Computed values

We ran r²SCAN + Boltzmann transport with a constant mean free path on NiPdP in P-62m (r2SCAN structure) (remark: this method missed its lab check) and found that its apparent charge-carrier density from the modulus of the mean Hall constant at 295 K is 5.58 ×10²² cm⁻³ and its Hall mobility per nm of mean free path at 295 K is 0.904 cm² V⁻¹ s⁻¹. We ran r²SCAN+rVV10 on the etch step (*Si)2(*SiH)SiH + HBr(g) → (*Si)2(*SiH)SiBr + H2(g) (HBr replacing H) on (2×1)-reconstructed Si(100) carrying one H on every dimer atom (surface unit cell of 1.18 nm²) (remark: this method missed its lab check on barriers) and found that its activation energy from the adsorbed state is 1.11 eV, its transition-state energy relative to the separated reactants is 0.94 eV, its reverse barrier from the adsorbed products is 1.89 eV and its E_a,overall (largest rise from any state to a later one, incl. desorption) is 1.11 eV. We ran HISS on the Cl_O defect in a-In-Ga-O (In/Ga = 3/1) (O site originally coordinated by two Ga (1.89, 1.98 Å) and two In (2.15, 2.45 Å), Fermi level at the CBM, relative to ½Cl2 and ½O2) (remark: a learned potential made the glass; not checked against measurements; one site in one model; the ion has left its site, so it's more like an interstitial near a neutral vacancy; includes a lasting rearrangement of the glass) and found that its E_f (q = -1) is 5.25 eV. When the H_i–H_i pair in m-zirconia (charge -1, spin 1/2, about C1 symmetry, nucleus: Zr with 7 O at 2.11 to 2.29 Å and 1 H at 2.40 Å, with the most spin) is calculated with DD-PBE0 on HSE06 geometries (remark: not checked against measurements; this charge is never the stable one; the sign means little, as η is near 1), the quadrupolar coupling constant of ⁹¹Zr is 16.3 MHz. We ran r²SCAN+rVV10 on the 180° domain wall on the (10-10) plane in wurtzite ZnO (IDB* boundary on {10-10}, +4% equibiaxial strain ⊥ c) and found that its mean Zn bond length inside a domain is 1.996 Å, its mean Zn bond length at the domain wall is 1.999 Å and its mean Zn bond length at the transition state for domain-wall motion is 2.015 Å. When the gas-phase dissociative electron attachment e⁻ + Ta(NtBu)H → TaH + NtBu⁻ is calculated with CCSD(T)//ωB97X-D3(BJ) (remark: not checked against measurements; a ground state's spin is unsure; lacks the spin-orbit correction), the minimum energy thermochemically required for the reaction at 0 K is 5.96 eV. We ran TASK on vacant O site near the boundary between non-crystalline SiO2 and non-crystalline InGaZnO4 (1.3 Å deep in the a-InGaZnO4 layer measured from interface 1, bonded to 1 Ga and 2 In) (remark: one site in one model; shallow levels aren't counted; a lower structure may be missing) and found that its q(E_F = E_VBM), a-InGaZnO4 is 2 e and its thermodynamically stable charge state for E_F at the a-InGaZnO4 CBM is 0.00 e. We ran r²SCAN+rVV10 on a Pca2_1 HfO2 (101) slab in vacuum (8 cation layers) (polar c axis, +1.5% in-plane biaxial strain, 1 OH⁻ on the P+ face and 1 H⁺ on the P− face per 37 Å²) (remark: not checked against measurements) and found that its average cation Bader charge in cation layer 1 (counted from the positive polar surface) is 2.62 e, its average cation Bader charge in cation layer 2 (counted from the positive polar surface) is 2.63 e, its average cation Bader charge in cation layer 3 (counted from the positive polar surface) is 2.66 e, its average cation Bader charge in cation layer 4 (counted from the positive polar surface) is 2.66 e, its average cation Bader charge in cation layer 5 (counted from the positive polar surface) is 2.67 e and its average cation Bader charge in cation layer 6 (counted from the positive polar surface) is 2.66 e.